Compound & Space group & Functional & Remark & Result \\
\hline
rhombohedral Zr6MnRu3Al2O2 & No. 166 & r2SCAN & - & largest atomic moment 3.30 μB; magnetisation 0.00 T; size of the spin polarisation at Fermi level 0.00 %; lead of parallel spins over the best other order -21 meV per magnetic atom \\
trigonal Sc4MnCo6Si & No. 164 & r²SCAN+rVV10 & the magnetic order is undecided & largest atomic moment 3.19 μB; magnetisation 0.00 T; size of the spin polarisation at Fermi level 0.00 %; lead of parallel spins over the best other order -2 meV per magnetic atom \\
trigonal MnInGaAlO6 & No. 156 & HSE06 & the magnetic order is undecided & largest atomic moment 3.15 μB; magnetisation 0.15 T \\
Ga2TiO4Se & Ibam & r²SCAN+U+rVV10 & the magnetic order is undecided & largest atomic moment 0.36 μB; magnetisation 0.05 T; size of the spin polarisation at Fermi level 23 %; lead of parallel spins over the best other order 0.0 meV per magnetic atom \\
monoclinic HfFe3As4 & No. 6 & r2SCAN & - & largest atomic moment 2.90 μB; magnetisation 0.00 T; size of the spin polarisation at Fermi level 0.00 %; lead of parallel spins over the best other order -53 meV per magnetic atom \\
monoclinic Y2TiO5(O2) & No. 11 & r²SCAN+rVV10 & the magnetic order is undecided & largest atomic moment 0.60 μB; magnetisation 0.08 T; lead of parallel spins over the best other order -4 meV per magnetic atom \\
monoclinic CuV2S4 & No. 8 & r2SCAN & - & largest atomic moment 1.52 μB; magnetisation 0.28 T; size of the spin polarisation at Fermi level 100 %; lead of parallel spins over the best other order 22 meV per magnetic atom \\
rhombohedral Li3Nb2O6 & No. 155 & r2SCAN & - & largest atomic moment 0.27 μB; magnetisation 0.11 T; size of the spin polarisation at Fermi level 76 %; lead of parallel spins over the best other order 6 meV per magnetic atom \\
orthorhombic YNiCoO4 & No. 59 & r²SCAN+U & - & largest atomic moment 1.65 μB; magnetisation 0.00 T; lead of parallel spins over the best other order -3 meV per magnetic atom \\
tetragonal Cu3Co2Se4 & No. 111 & r2SCAN & - & largest atomic moment 2.16 μB; magnetisation 0.07 T; size of the spin polarisation at Fermi level 67 %; lead of parallel spins over the best other order -105 meV per magnetic atom \\
tetragonal TiIn & No. 123 & r2SCAN & - & largest atomic moment 1.07 μB; magnetisation 0.00 T; size of the spin polarisation at Fermi level 0.00 %; lead of parallel spins over the best other order -17.2 meV per magnetic atom \\
orthorhombic NiFeCrS4 & No. 74 & r2SCAN & - & largest atomic moment 3.39 μB; magnetisation 0.00 T; lead of parallel spins over the best other order -36 meV per magnetic atom \\
CoGaTaS5 & P3m1 & HSE06+D3 & the magnetic order is undecided & largest atomic moment 0.36 μB; magnetisation 0.07 T; lead of parallel spins over the best other order 1 meV per magnetic atom \\
FeNb5O14 & C2/m & r2SCAN & - & largest atomic moment 3.83 μB; magnetisation 0.00 T; lead of parallel spins over the best other order -121 meV per magnetic atom \\
monoclinic ordered CaFeAs1.5P0.5 & No. 6 & r2SCAN & - & largest atomic moment 2.70 μB; magnetisation 0.00 T; size of the spin polarisation at Fermi level 0.00 % \\
Tm5ZrMnCo9Si2 & R3m & r2SCAN & 4f moments left out; the magnetic order is undecided & largest atomic moment 3.08 μB; magnetisation 0.00 T; size of the spin polarisation at Fermi level 0.00 %; lead of parallel spins over the best other order -3 meV per magnetic atom \\